DFT results

Mg3 S1 Te2 (space group P$\bar{3}$m1, #164), (10$\bar{1}$0) biaxial strain, ε$_∥$ = +2%, ε$_⊥$ = 0 | r²SCAN | lowest optical-branch frequency at the BZ center (negative for an imaginary mode) 45.61 cm^-1